| compound | system | theory | remark | ΔG⦵ at 25 °C [kJ mol⁻¹] |
|---|---|---|---|---|
| aqueous conversion of [Mg(C6H5O7)(H2O)3]⁻ (octahedral, singlet, ligand bound by 1 alcohol OH and 2 carboxyl O, protonated at coordinated alcohol O) to [Mg(C6H5O7)(H2O)2]⁻ (square pyramidal, singlet, ligand bound by 1 alcohol OH and 2 carboxyl O, protonated at coordinated alcohol O) | balanced by liquid water; ligand, in any protonation state: citrate | LC-ωPBE-D3(BJ)/SMD//B3LYP-D4 with no outer waters | not checked against measurements | 13.7 |
| aqueous conversion of [RuF5(OH)]³⁻ (octahedral, doublet) to [RuF5(OH)]³⁻ (octahedral, quartet) | - | LC-ωPBE-D3(BJ)/SMD//B3LYP-D4 with no outer waters | not checked against measurements | 64.1 |
| aqueous conversion of [Ce(C2O4)(OH)(H2O)4] (distorted capped trigonal prismatic, doublet, ligand bound by 2 carboxyl O) to [Ce(C2O4)(OH)(H2O)3] (octahedral, doublet, ligand bound by 2 carboxyl O) | balanced by liquid water; ligand, in any protonation state: oxalate | PBE0-D3(BJ)/SMD//B3LYP-D4 with no outer waters | not checked against measurements; a structure keeps a stray imaginary mode | 7.5 |
| the aqueous conversion of [Ce(C5H7O2)(H2O)7]²⁺ (tricapped trigonal prismatic, doublet, ligand bound by 2 carbonyl O) to [Ce(C5H7O2)(H2O)8]²⁺ (bicapped square antiprismatic, doublet, ligand bound by 2 carbonyl O) | balanced by liquid water; ligand, in any protonation state: acetylacetonate | ωB97M-V/SMD//B3LYP-D4 with no outer waters | not checked against measurements | 29.2 |
| aqueous conversion of [CuI(H2O)3] (distorted tetrahedral, singlet) to [CuI(H2O)2] (trigonal planar, singlet) | liquid water as the balancing species | PBE0-D3(BJ)/SMD//B3LYP-D4 with no outer waters | not checked against measurements | -8.8 |
| aqueous conversion of [Cu(C2H5O7P2)(OH)(H2O)2]²⁻ (square pyramidal, doublet, ligand bound by 2 phosphoryl O, protonated at alcohol O and phosphoryl O) to [Cu(C2H5O7P2)(OH)(H2O)2]²⁻ (square planar, doublet, ligand bound by 1 phosphoryl O, protonated at alcohol O and phosphoryl O) | ligand, in any protonation state: 1-hydroxyethane-1,1-diphosphonate | LC-ωPBE-D3(BJ)/SMD//B3LYP-D4 with no outer waters | not checked against measurements | 16.8 |
| aqueous conversion of [Ga(HP2O7)(OH)(H2O)3]⁻ (octahedral, singlet, ligand bound by 2 phosphoryl O, protonated at phosphoryl O) to [Ga(H2P2O7)(OH)2(H2O)2]⁻ (octahedral, singlet, ligand bound by 2 phosphoryl O, protonated at phosphoryl O ×2) | balanced by liquid water; ligand, in any protonation state: pyrophosphate | r2SCAN-D4/SMD//B3LYP-D4 with no outer waters | not checked against measurements | 0.1 |
| aqueous conversion of [In(C2O4)(OH)(H2O)3] (octahedral, singlet, ligand bound by 2 carboxyl O) to [In(C2O4)(OH)(H2O)2] (trigonal bipyramidal, singlet, ligand bound by 2 carboxyl O) | balanced by liquid water; ligand, in any protonation state: oxalate | r2SCAN-D4/SMD//B3LYP-D4 with no outer waters | not checked against measurements | 23.7 |